{"formula": "Na6AsBi(11-20) surface", "sg": "P-6m2", "case": "10.5 Å film", "xc": "HISS", "calculated energy gap [eV]": 0.75}